compound, space group, system, method, remark, total spin moment ms of the cell [μ_B], largest local magnetic moment (spin contribution) [μ_B]
Al3GaP2As2, #38, "neutral As vacancy, 32-atom supercell", GGA-PBEsol, doubtful, 0.442, 0.027